Computed values

## Cs₃CdCl₅(110) surface (I4/mcm, #140), half a plane of Cs₂Cl₂ termination above CsCl₂, from the bulk band edges
HSE06 hybrid DFT results
electron affinity: 1.9 eV

## LaP₂(010) surface (Cc, #9), La₂P termination above 2 P
r2SCAN meta-GGA results
filled surface states above valence top: 0.13 eV
tensile surface stress averaged over directions: 0.2 N/m

## Cu₂ZnSiTe₃S(010) surface (Cm, #8), Te termination above Cu, from the bulk band edges
HSE06 hybrid DFT results
ionization energy: 5.4 eV

## K₄Na₂Si₆O₁₅ (C2/c, #15), point defect F_{O}, site 8f at 0.14 0.11 0.62
r2SCAN with HSE06 band edges results
transition level above valence band (+1/-1): 4.99 eV
transition level below conduction band (+1/-1): 1.00 eV

## Pt2AuZn4 (Cmmm), (010) surface, ending in half a plane of AuZn2 over Pt
r2SCAN meta-GGA results
surface energy: 1.1 J/m²

## Mg6SeS5 (C2/m), self-trapped hole
r2SCAN meta-GGA results
remark: no self-trapped carrier was found
trapping energy: 0.00 eV

## MoP₂(100) surface (Cmc2₁, #36), half a plane of MoP₂ termination above MoP₂
r2SCAN meta-GGA results
work function: 4.1 eV

## Rh₂CuGe(111) surface (Fm3̄m, #225), half a plane of Ge termination above Rh
r2SCAN meta-GGA results
tensile surface stress averaged over directions: 1.0 N/m